DFT results

* Mo2NbS3Te2Se in Cm, no. 8: LDA calculated bandgap energy 0.00 eV
* NiPdIr4 in Amm2, no. 38: PBEsol+DMFT largest long-lived d-shell local moment in the paramagnetic state 0.200 μB, max. instantaneous d moment 1.062 μB, QP mass enhancement 1.165